Computed values

Task: estimate the r2SCANh result for CePt2 in Fd-3m.
Answer: local spin moment on Ce 1.01 Bohr magnetons

Q: What does r2SCAN+rVV10 give for the 197Au Mössbauer spectrum of Ba2AgAuSb2 in P-6m2?
A: The quadrupole splitting ΔEQ of Au is 4.39 mm/s, the Vzz at the Au nucleus is 41.4 ×10²¹ V/m² and the (Vxx − Vyy)/Vzz at the Au site is 0.00.

Task: estimate the r2SCAN with HSE06 band edges result for a Mn_{Zn} center in tetragonal Ca2ZnN2 in #139 (Δμ at the growth limit of lowest defect ΔHf) (remark: further charges may be stable).
Answer: formation energy in the +1 charge state with the Fermi level at the valence band maximum 0.50 eV and formation energy in the 0 charge state with the Fermi level at the valence band maximum 0.93 eV

Q: What does r2SCAN give for Au-197 Mossbauer data on hexagonal BaPd3Au2 in #191?
A: The quadrupole splitting ΔEQ of Au is -3.02 mm/s, the Vzz at the Au nucleus is -28.4 ×10²¹ V/m² and the (Vxx − Vyy)/Vzz at the Au site is 0.00.

Q: What does r2SCAN+rVV10 give for orthorhombic Ba2GaTiSe5 in #36?
A: The Néel temperature is 11 K, the magnetic transition temperature (MFA) is 71 K, the Curie–Weiss θ is 65 K and the fastest spin-wave speed is 3.5 km/s.

Q: What does r2SCAN with HSE06 band edges give for a Sn_{Sr} center in cubic Sr6SnO8 in #225 (Δμ at the growth limit of lowest defect ΔHf) (remark: further charges may be stable)?
A: The defect formation energy E^f for a mid-gap Fermi level is 0.08 eV.

Q: What does r2SCAN with independent particles and G0W0's gap, where absorption reaches 1 per μm give for pyrite FeS2 in Pa-3 (on the r2SCAN structure)?
A: The computed optical band gap is 1.81 eV.

Task: estimate the r2SCAN result for orthorhombic Ba2MgIn in #44.
Answer: Vzz at the Mg nucleus -0.92 ×10²¹ V/m², abs(CQ) for Mg 4.42 MHz, highest-frequency Mg NQR line 1.19 MHz, Vzz at the In nucleus 5.67 ×10²¹ V/m², (Vxx − Vyy)/Vzz at the In site 0.09 and abs(CQ) for In 106 MHz

Q: What does HSE06 + spin-orbit coupling give for orthorhombic CaIrIn4 in #51?
A: The Seebeck tensor component Scc at 300 K without doping is 0 uV/K, the Seebeck tensor component Scc at 600 K without doping is -1 uV/K and the Seebeck tensor component Scc at 900 K without doping is -2 uV/K.

Task: estimate the r2SCAN with HSE06 band edges result for a Ti_{Hf} center in triclinic HfTiO4 in #2 (Δμ at the growth limit of lowest defect ΔHf).
Answer: formation energy in the +3 charge state with the Fermi level at the valence band maximum -2.02 eV, formation energy in the +2 charge state with the Fermi level at the valence band maximum -1.44 eV, formation energy in the 0 charge state with the Fermi level at the valence band maximum 0.44 eV and formation energy in the -1 charge state with the Fermi level at the valence band maximum 4.45 eV

Q: What does r2SCAN + spin-orbit coupling give for SrFe2C2 in I4/mmm?
A: The orbital moment of Fe for a-axis magnetisation is 0.039 Bohr magnetons.

Task: estimate the r2SCAN+rVV10 result for hexagonal Sr5P3 in #193.
Answer: net magnetization 0.00 μ_B/atom

Task: estimate the r2SCAN + spin-orbit coupling result for Y4ZrCo5 in P4/mmm.
Answer: magnetocrystalline anisotropy energy per unit volume -0.050 MJ/m³ and E_MAE -0.012 meV per magnetic atom

Task: estimate the r2SCAN result for rhombohedral Sr3ErRhO6 in #167.
Answer: αe 5.63

Task: estimate the r2SCAN + spin-orbit coupling result for Ni2In-type SrH2.
Answer: 900 K thermoelectric power (TEP) without doping 79 uV/K

Q: What does r2SCAN + spin-orbit coupling give for Hf2ZrTaFe8 in P3m1?
A: The orbital magnetic moment of zirconium with spins along c is -0.052 Bohr magnetons, the orbital magnetic moment of tantalum with spins along c is 0.017 Bohr magnetons, the orbital moment of Zr for a-axis magnetisation is -0.032 Bohr magnetons and the orbital moment of Ta for a-axis magnetisation is 0.000 Bohr magnetons.

Task: estimate the r2SCAN shifted to the HSE06 gap result for RbLiCuF6 in Imma.
Answer: refractive index n (λ = 589 nm) 0.84

Task: estimate the r2SCAN result for orthorhombic YIrGa2 in #63.
Answer: lowest plasmon energy ħω_pl 14.78 eV

Q: What does r2SCAN give for YAuZn2Al in Imm2?
A: The Vzz at the Au nucleus is -6.21 ×10²¹ V/m², the (Vxx − Vyy)/Vzz at the Au site is 0.73, the abs(CQ) for Au is 82.1 MHz and the highest-frequency Au NQR line is 44.5 MHz.

Task: estimate the r2SCAN+rVV10 result for Zn(0001) on TaN-ended Ta2N(11−21) (ε-Fe2N structure).
Answer: work of adhesion (capped at twice the metal surface energy) 1.41 J m-2

Task: estimate the r2SCAN result for monoclinic SbO2F in #9.
Answer: rms displacement of F along the a axis at 298 K 0.088 Å, r.m.s. amplitude of vibration of fluorine parallel to the b axis at 298 K 0.087 Å and √⟨u_c²⟩ of F at 298 K 0.094 Å

Task: estimate the r2SCAN result for monoclinic CaLa2Ru in #12.
Answer: DOS at EF 0.62 per eV per atom and bare Sommerfeld coefficient 5.88 mJ/(mol K²)

Task: estimate the r2SCAN + spin-orbit coupling result for tetragonal LaFe4Si4 in #87.
Answer: orbital magnetic moment of iron with spins along c 0.058 Bohr magnetons and orbital moment of Fe for a-axis magnetisation 0.055 Bohr magnetons

Q: What does r2SCAN give for rhombohedral BaMgPdAu in #160?
A: The Vzz at the Au nucleus is 20.7 ×10²¹ V/m², the (Vxx − Vyy)/Vzz at the Au site is 0.00, the abs(CQ) for Au is 273 MHz and the highest-frequency Au NQR line is 137 MHz.